DFT results

Compound; Space group; Method; Average volume per atom [Å³/atom]
Sr2Ca3Rh2; C2/m; r²SCAN; 30.4
FrF2; I4/mmm; r²SCAN; 24.6
ZrNb2Ru3; P4/mmm; r²SCAN; 16.3
RaCo3V2O8(OH)2; R-3m; r²SCAN+U; 12.0
Ca2CuAuSb2; Pm; r²SCAN; 24.4
Ti2RuB2; P4/mbm; r²SCAN; 10.9
C26H34N8NiO6S2; P-1; r²SCAN+rVV10; 9.4
AgGa3Al4; Imm2; r²SCAN; 17.4
KLiPaCl6; P-31c; r²SCAN+rVV10; 29.2
Rh8Zn5B4; Cmmm; r²SCAN; 11.9
TlFeBr2F; P4/mmm; r²SCAN+U; 23.6
ScNi3Si2; P6/mmm; r²SCAN; 12.9